Simulation summary

HSE06+D3(BJ) gives monoclinic AgAsCO (P2_1/m) (remark: without LO-TO splitting) a top zone-centre optical mode of 2006 cm^-1.
LDA gives CsRbSn2O3 (R-3m) (-0.8% biaxial strain in the (10-10) plane) (remark: without LO-TO splitting) a top zone-centre optical mode of 679 cm^-1.